Computed values

Q: What does LAK on r2SCAN geometries give for an O atom (bonded to 2 In and 2 Zn; 3.88 Å from the defect) at an O vacancy holding one H (charge +1; as H on metal; the missing O was bonded to 2 In and 2 Ga; nearest metals Ga at 1.9 Å, In at 2.2 Å, Ga at 2.6 Å, In at 2.8 Å and In at 3.5 Å) in amorphous InGaZnO4 (cooled at 270 K/ps) (remark: such values missed their lab check; a learned potential made the glass)?
A: The quadrupole coupling C_Q of ¹⁷O is -2.25 MHz.